Calculated properties

Bi2S3 (P31c), +1.6% biaxial strain in the (0001) plane, other dimensions held by PET-OMAD-S (machine-learned potential) => strain-induced change in total energy 2.450 meV atom⁻¹, mean biaxial stress (tension positive) 0.910 GPa
AuBe5-type Ni5U, +1.5% biaxial strain in the (111) plane by PET-OMat-S (machine-learned potential) => strain-induced change in total energy 5.861 meV atom⁻¹, mean biaxial stress (tension positive) 4.701 GPa
orthorhombic NpPt (Cmcm), +3% biaxial strain in the (001) plane, other dimensions held by PET-OMat-S (machine-learned potential) => strain-induced change in total energy 25.85 meV atom⁻¹, mean biaxial stress (tension positive) 5.735 GPa
tetragonal GeS2 (I-42d), +1.5% uniaxial strain along [001] by DFT (r2SCAN) => strain-induced change in total energy 0.295 meV atom⁻¹, uniaxial stress (tension positive) 0.258 GPa